## (100)-oriented MnAu₂Ag₆ surface (#12), 11.7 Å film
hybrid DFT (HSE06) results
calculated energy band gap: 0.00 eV

## (001)-oriented Ti₄CSb₂ surface (#139), 7.0 Å film
DFT (PBEsol) results
calculated energy band gap: 0.00 eV

## Mo2SeTe3 (C2/m), sheet, 1 layer
HSE12 results
calculated energy band gap: 1.74 eV

## (0001)-oriented Ta₅Mo₂ surface (#166), 13.0 Å film
HISS results
calculated energy band gap: 0.00 eV

## (111)-oriented Ti₃Sb surface (#221), 9.5 Å film
rMS-RPBEl results
calculated energy band gap: 0.00 eV
measured: bulk Ti3Sb (phase not stated): band gap = 0 eV (a metal, no gap)

## Fr₂Se, film, in (110) orientation,, about 15 Å thick
hybrid DFT (HSE06) results
calculated energy band gap: 1.90 eV

## (100)-oriented MgHg₄SeTe₄ surface (#44), 4.6 Å film
hybrid DFT (HSE06) results
calculated energy band gap: 2.04 eV

## Ba2NiN2 (I4/mmm), (001) surface, 18.9 Å film
hybrid DFT (HSE06) results
remark: doubtful
calculated energy band gap: 1.26 eV